Calculated properties

Within DFT (PBEsol), Pd6AuIn2 (C2/m, monoclinic) is found to have a D(E) averaged from about 0.2 eV below to about 0.2 eV above E_F of 0.427 states/eV per atom. Within WC, AgFeS2 (P6_3/mmc, hexagonal) is found to have a D(E) averaged from about 0.2 eV below to about 0.2 eV above E_F of 0.934 states/eV per atom, a spin polarization near E_F of -91.74 % and a maximum local spin moment of 0.861 μ_B. Ga2SiO (I-42d, tetragonal) was studied in DFT-LDA, where its D(E) averaged from about 0.2 eV below to about 0.2 eV above E_F equals 0.071 states/eV per atom. Within HSE12, Hf2NbS3Te3 (P3m1, trigonal) ((0001)-plane biaxial strain: -3%) is found to have a D(E) averaged from about 0.2 eV below to about 0.2 eV above E_F of 0.299 states/eV per atom. MgCd3Se3Te (Pmm2, orthorhombic) ((001)-plane biaxial strain: -0.5%) was studied in r2SCAN meta-GGA (remark: doubtful: the average over energy may be far from the value at the Fermi level itself, and can even change the other way), where its D(E) averaged from about 0.2 eV below to about 0.2 eV above E_F equals 0.096 states/eV per atom. BaVCoP2 (I-4m2, tetragonal) (pressure: 6 GPa) was studied in WC, where its D(E) averaged from about 0.2 eV below to about 0.2 eV above E_F equals 0.885 states/eV per atom, its spin polarization near E_F equals 32.80 % and its maximum local spin moment equals 0.355 μ_B. IrIn2 (Fm-3m, cubic) was studied in vdW-DF2, where its D(E) averaged from about 0.2 eV below to about 0.2 eV above E_F equals 0.549 states/eV per atom, its Fermi velocity averaged over the Fermi surface equals 7.430 10⁵ m/s, its modulus of rigidity (Hill average) equals 21.28 GPa, its VRH-averaged elastic modulus E equals 58.42 GPa, its c11 equals 105.7 GPa and its c12 equals 61.73 GPa. Rb3ReH6 (Fm-3m) was studied in SCAN, where its D(E) averaged from about 0.2 eV below to about 0.2 eV above E_F equals 0.610 states/eV per atom, its spin polarization near E_F equals -100 % and its maximum local spin moment equals 1.882 μ_B. Pt4In3Sn (Fmmm) (on the lattice of Pt4In3Ga) was studied in HSE06 hybrid DFT, where its D(E) averaged from about 0.2 eV below to about 0.2 eV above E_F equals 0.242 states/eV per atom. Hf5Ni3 (P4/mmm, tetragonal) was studied in r2SCAN meta-GGA, where its D(E) averaged from about 0.2 eV below to about 0.2 eV above E_F equals 0.790 states/eV per atom. Ti4Pt2Si3Ge (Amm2, orthorhombic) was studied in HSEsol, where its D(E) averaged from about 0.2 eV below to about 0.2 eV above E_F equals 0.359 states/eV per atom. TiPt3Al5 (Imm2, orthorhombic) was studied in DFT (PBEsol), where its D(E) averaged from about 0.2 eV below to about 0.2 eV above E_F equals 0.586 states/eV per atom. Within DFT (PBEsol), CsCl-type AgSc ((001)-plane biaxial strain: -1%) is found to have a D(E) averaged from about 0.2 eV below to about 0.2 eV above E_F of 0.861 states/eV per atom, a Fermi velocity averaged over the Fermi surface of 4.317 10⁵ m/s, a ΔE vs. the undeformed cell of 0.432 meV atom⁻¹ and an average in-plane stress (σ_xx + σ_yy)/2 (tensile > 0) of -0.575 GPa. MoCr2Ge (Ama2, orthorhombic) ((010)-plane biaxial strain: -1%) was studied in vdW-DF2, where its D(E) averaged from about 0.2 eV below to about 0.2 eV above E_F equals 0.706 states/eV per atom. Within HSE06 hybrid DFT, Sc2CoAs (Amm2, orthorhombic) ((010)-plane biaxial strain: -2.4%) is found to have a D(E) averaged from about 0.2 eV below to about 0.2 eV above E_F of 0.169 states/eV per atom, a Fermi velocity averaged over the Fermi surface of 2.173 10⁵ m/s, a ΔE vs. the undeformed cell of 15.74 meV atom⁻¹ and an average in-plane stress (σ_xx + σ_yy)/2 (tensile > 0) of -5.940 GPa. TmIn3 (Pm-3m) was studied in DFT (PBEsol), where its D(E) averaged from about 0.2 eV below to about 0.2 eV above E_F equals 2.997 states/eV per atom, its Fermi velocity averaged over the Fermi surface equals 1.176 10⁵ m/s, its spin polarization near E_F equals -87.28 % and its maximum local spin moment equals 1.248 μ_B. Within SCAN+rVV10, Pt2Zn (Fd-3m, cubic) is found to have a D(E) averaged from about 0.2 eV below to about 0.2 eV above E_F of 0.934 states/eV per atom. Co4Ag (R-3m) was studied in r2SCAN meta-GGA, where its D(E) averaged from about 0.2 eV below to about 0.2 eV above E_F equals 0.675 states/eV per atom, its spin polarization near E_F equals -62.06 % and its maximum local spin moment equals 1.974 μ_B. NbPd (P2/m, monoclinic) was studied in BEEF-vdW, where its D(E) averaged from about 0.2 eV below to about 0.2 eV above E_F equals 0.759 states/eV per atom. Within revTPSS, Sc2Ti6N (Fm-3m, cubic) (+3% [001] uniaxial strain) is found to have a D(E) averaged from about 0.2 eV below to about 0.2 eV above E_F of 1.332 states/eV per atom. Within DFT-LDA, YSc2S3 (P-3m1, trigonal) (-3% [11-20] uniaxial strain) is found to have a D(E) averaged from about 0.2 eV below to about 0.2 eV above E_F of 0.484 states/eV per atom. Within TM, NbS2 (P-6m2, hexagonal) is found to have a D(E) averaged from about 0.2 eV below to about 0.2 eV above E_F of 0.895 states/eV per atom and a Fermi velocity averaged over the Fermi surface of 2.298 10⁵ m/s. Within r2SCAN meta-GGA, FeCoB2 (Amm2, orthorhombic) (remark: doubtful) is found to have a D(E) averaged from about 0.2 eV below to about 0.2 eV above E_F of 0.429 states/eV per atom, a Fermi velocity averaged over the Fermi surface of 2.178 10⁵ m/s, a spin polarization near E_F of 26.52 % and a maximum local spin moment of 1.313 μ_B. Within WC, Fe6GaGe (P4/mmm, tetragonal) is found to have a D(E) averaged from about 0.2 eV below to about 0.2 eV above E_F of 0.482 states/eV per atom, a spin polarization near E_F of -64.82 % and a maximum local spin moment of 2.336 μ_B. Within DFT (PBEsol), WCu2Zn (P4/mmm) is found to have a D(E) averaged from about 0.2 eV below to about 0.2 eV above E_F of 0.370 states/eV per atom, a modulus of rigidity (Hill average) of 77.93 GPa, a VRH-averaged elastic modulus E of 205.3 GPa, a c11 of 309.5 GPa, a c12 of 127.9 GPa and a c13 of 154.2 GPa. SbSO (I4/mmm, tetragonal) (pressure: 4 GPa) was studied in r2SCAN meta-GGA, where its D(E) averaged from about 0.2 eV below to about 0.2 eV above E_F equals 0.073 states/eV per atom. Within HSE03+SOC, IrGa2Al6 (P-62m, hexagonal) is found to have a D(E) averaged from about 0.2 eV below to about 0.2 eV above E_F of 0.249 states/eV per atom. Ni3Te4 (R-3m) (at 10 GPa) was studied in HISS, where its D(E) averaged from about 0.2 eV below to about 0.2 eV above E_F equals 0.469 states/eV per atom. Within r2SCAN meta-GGA, NpTe2 (P4/nmm, tetragonal) is found to have a D(E) averaged from about 0.2 eV below to about 0.2 eV above E_F of 0.253 states/eV per atom, a spin polarization near E_F of 39.38 % and a maximum local spin moment of 3.897 μ_B. YOs2GeP (I4mm, tetragonal) was studied in DFT (PBEsol), where its D(E) averaged from about 0.2 eV below to about 0.2 eV above E_F equals 0.382 states/eV per atom. Within DFT (PBEsol), Ge3Se4 (C2/m, monoclinic) ((010)-plane biaxial strain: +1.6%, cell clamped out of plane) is found to have a D(E) averaged from about 0.2 eV below to about 0.2 eV above E_F of 0.351 states/eV per atom, a ΔE vs. the undeformed cell of 3.579 meV atom⁻¹ and an average in-plane stress (σ_xx + σ_yy)/2 (tensile > 0) of 1.792 GPa. SnPtS2Te2 (P2/m, monoclinic) ((001)-plane biaxial strain: -1.2%) was studied in SCAN, where its D(E) averaged from about 0.2 eV below to about 0.2 eV above E_F equals 0.184 states/eV per atom.